Simulation summary

PBEsol predicts that the Hf-Pt-Cu compound HfPt2Cu (space group P4/mmm) has a resistivity times mean free path, ρλ (mean over directions) of 12.41 10⁻¹⁶ Ω m², a resistivity times mean free path, ρλ (in the basal plane) of 22.37 10⁻¹⁶ Ω m², a resistivity times mean free path, ρλ (along c) of 6.570 10⁻¹⁶ Ω m², a Poisson's ratio (Hill average) of 0.362, a longitudinal speed of sound in a polycrystal of 4.222 km/s and a transverse speed of sound in a polycrystal of 1.963 km/s.
MACE-MPA-0+D3(BJ) (machine-learned potential) predicts that Sn3GeS2Se6 (space group P3m1) (+0.8% biaxial strain in the (0001) plane) (remark: without LO-TO splitting) has a top optical phonon of 306 cm⁻¹.